Computed values

Calculations on triclinic CuCo2As2O8 in P-1 with r2SCAN+U yield an average on-site force constant of Cu of 220 N/m, an average on-site force constant of Co of 175 N/m, an average on-site force constant of As of 756 N/m and an average on-site force constant of O of 268 N/m. Calculations on monoclinic CeLa2Cs2S6 in C2/m with r2SCAN+rVV10 yield an average on-site force constant of Cs of 29 N/m, an average on-site force constant of La of 128 N/m, an average on-site force constant of Ce of 181 N/m and an average on-site force constant of S of 80 N/m.